Simulation summary

Q: What does r2SCAN give for Ba2Mg(BO3)2 (R-3m)?
A: The energy of the self-trapped hole level above the valence band maximum is 1.56 eV and the hole self-trapping energy is 0.428 eV.

Q: What does r2SCAN give for beta-B2O3 (Cmc21)?
A: The energy of the self-trapped hole level above the valence band maximum is 2.66 eV and the hole self-trapping energy is 1.015 eV.

Q: What does r²SCAN+rVV10 give for LaGeS₃ (P2₁/c, No. 14)?
A: The energy of the self-trapped hole level above the valence band maximum is 0.68 eV and the hole self-trapping energy is 0.13 eV.

Q: What does r2SCAN give for β-silicon nitride?
A: The energy of the self-trapped hole level above the valence band maximum is 0.86 eV and the hole self-trapping energy is 0.16 eV.